{"formula": "wurtzite AlN", "sg": "P63mc", "case": "Pt on Al's site, charge +1, spin 1, about C3v symmetry, nucleus: N with 3 Al at 1.88 to 1.91 Å and 1 Pt at 2.05 Å, 2.05 Å from the atom with the most spin, mean of 3 alike", "xc": "r2SCAN on HSE06 geometries", "¹⁴N nuclear quadrupole coupling constant [MHz]": 3.08, "spin density integrated over the atom's Voronoi cell [electrons]": 0.281}
{"formula": "GaN", "case": "Sc–Fe complex (Sc(Ga)–Fe(Ga)), charge +1, spin 2, about C1 symmetry, nucleus: N with 1 Fe at 1.94 Å and 3 Ga at 1.96 to 1.97 Å, 1.94 Å from the atom with the most spin, mean of 2 alike", "xc": "r2SCAN on HSE06 geometries", "¹⁴N nuclear quadrupole coupling constant [MHz]": -0.81, "spin density integrated over the atom's Voronoi cell [electrons]": 0.178}
{"formula": "hexagonal BN", "case": "vacancy–N complex (Vac(B)–N(B)), at the measured lattice, charge 0, spin 1/2, about Cs symmetry, nucleus: N with 3 B at 1.44 to 1.49 Å, 2.46 Å from the atom with the most spin", "xc": "DD-PBE0 on HSE06 geometries", "remark": "the sign means little, as η is near 1", "¹⁴N nuclear quadrupole coupling constant [MHz]": 0.24}
{"formula": "sinoite (Si₂N₂O)", "case": "B–Al complex (B(Si)–Al(Si)), charge -1, spin 1/2, about C1 symmetry, nucleus: N with 3 Si at 1.72 to 1.74 Å, 2.85 Å from the atom with the most spin", "xc": "r2SCAN on HSE06 geometries", "¹⁴N nuclear quadrupole coupling constant [MHz]": -2.06, "spin density integrated over the atom's Voronoi cell [electrons]": 0.033}
{"formula": "β-Si3N4", "sg": "P63/m", "case": "Hg on Si's site, charge -3, spin 1/2, about Cs symmetry, nucleus: N with 2 Si at 1.64 Å and 1 Hg at 2.42 Å, 2.42 Å from the atom with the most spin, mean of 2 alike", "xc": "r2SCAN on HSE06 geometries", "remark": "this charge is never the stable one", "¹⁴N nuclear quadrupole coupling constant [MHz]": -1.61, "spin density integrated over the atom's Voronoi cell [electrons]": 0.037}